alpha-gallium sesquioxide, interstitial C (C_{i}) | DD-RSH-CAM (remark: this charge state isn't settled) | nearest-neighbor C-O distance (charge state +4): 1.28 angstrom | nearest-neighbor C-O distance (charge state +2): 1.42 angstrom | nearest-neighbor C-O distance (charge state -1): 1.32 angstrom | nearest-neighbor C-O distance (charge state -2): 1.41 angstrom
HfZrO4 in Cmmm, C on Hf's site | HSE06 | nearest-neighbor C-O distance (charge state +4): 1.27 angstrom | C off-site displacement, q = +4: 1.24 angstrom | nearest-neighbor C-O distance (charge state 0): 1.29 angstrom | C off-site displacement, q = 0: 1.20 angstrom | nearest-neighbor C-O distance (charge state -2): 1.27 angstrom | C off-site displacement, q = -2: 1.83 angstrom